DFT results

At the LAK on r2SCAN geometries level, Ta-substituted β-Ga2O3 (C2/m, Ta on Ga sites, Ta/(Ta+Ga) = 4.17 at.%, 1.6×10²¹ cm⁻³) (ordered neutral dopants, site CN = 6 (O neighbors), undoped-host lattice (r2SCAN), w/o SOC) (remark: not checked against measurements) shows a mean energy of the minority-spin Ta d level in the conduction band (above the valence band edge) of 5.56 eV, a bottom of the minority-spin Ta d level in the conduction band (above the valence band edge) of 5.25 eV, a top of the minority-spin Ta d level in the conduction band (above the valence band edge) of 5.91 eV, a filling of the minority-spin Ta d level in the conduction band of 0.0 % and a share on Ta of the minority-spin Ta d level in the conduction band of 64 %.